* monoclinic gallium oxide, V(O)-Ca(Ga) complex, charge-state-specific ground-state geometry: HSE06 hybrid DFT (remark: its two charges lie on unlike sites or axes; not checked against measurements) transition level above valence band (+1/-1) 3.03 eV, pressure coefficient of the transition level's height above the valence band (+1/-1) -10 meV/GPa, pressure coefficient of the transition level's depth below the conduction band (+1/-1) 56 meV/GPa
* germanium (Ge), V(Ge)-In(Ge) complex, total magnetic moment 0 μB for q = -1 and 1 μB for q = -2: DD-r2SCAN (remark: it has rearranged away from the named sites; the spin is unsure; depends on the cell's size) transition level above valence band (-1/-2) 0.38 eV, transition level below conduction band (-1/-2) 0.33 eV
* monoclinic hafnium oxide, V(O)-Sc(Hf) complex, charge-state-specific ground-state geometry: DD-r2SCAN (remark: its two charges lie on unlike sites or axes; not checked against measurements) transition level above valence band (+1/0) 4.44 eV, pressure coefficient of the transition level's height above the valence band (+1/0) 0 meV/GPa, pressure coefficient of the transition level's depth below the conduction band (+1/0) 8 meV/GPa
* Cu2O (Pn-3m), Cl on O's site, net spin 1 μB at charge 0 and 0 μB at charge -1, in a metastable form at charge 0: HSE06 hybrid DFT (remark: it has rearranged away from the named sites; one charge is never the lowest (negative U)) transition level above valence band (0/-1) 0.71 eV, transition level below conduction band (0/-1) 1.33 eV
* alpha-alumina, Y(Al)-Hf(Al) complex, charge-state-specific ground-state geometry: r2SCAN meta-GGA (remark: not checked against measurements) transition level above valence band (+1/0) 5.65 eV, pressure coefficient of the transition level's height above the valence band (+1/0) 13 meV/GPa, pressure coefficient of the transition level's depth below the conduction band (+1/0) 37 meV/GPa
* gallium arsenide (GaAs), Hᵢ-O(As) complex, net magnetization 1 μB (q = +1), 0 μB (q = 0), metastable geometry for q = 0: HISS (remark: one charge is never the lowest (negative U); it has rearranged away from the named sites; this method missed its lab check) transition level above valence band (+1/0) 0.77 eV, transition level below conduction band (+1/0) 0.95 eV
* anatase TiO2 (I41/amd), N on O's site, net spin 0 μB at charge +5 and 1 μB at charge +4: HISS (remark: it has rearranged away from the named sites; one charge is never the lowest (negative U); an unsure charge correction; this method missed its lab check) transition level above valence band (+5/+4) 2.69 eV, transition level below conduction band (+5/+4) 1.78 eV
* galena (lead sulfide) (Fm-3m, cubic), Li(Pb): DD-RSH-CAM + a hydrogenic model with r2SCAN's band mass (remark: spin-orbit coupling matters here, and is left out; this method missed its lab check) transition level above valence band (0/-1) 0.00 eV, transition level below conduction band (0/-1) 0.59 eV